Simulation summary

[r2SCAN] α-aluminium oxide [R-3c], C_{O}-H_{i}, charge +3, atom: O with 1 C at 1.47 Å and 3 Al at 1.85 to 2.23 Å, 1.5 Å from the defect: ground-state partial charge on oxygen from Bader analysis = -1.41 e, Bader charge difference Δq of O (defective minus pristine crystal) = 0.26 e
[r2SCAN] tungsten silicide [I4/mmm], vacancy-mediated Pt diffusion, substitutional on the Si site, paired with V_Si (remark: not checked against measurements; activation energies built on it missed their lab check): activation energy for migration within the (001) plane = 0.67 eV, upper-bound activation energy for migration in three dimensions = 2.65 eV, highest saddle-point energy for solute jumps, relative to the most stable solute–vacancy pair = 0.33 eV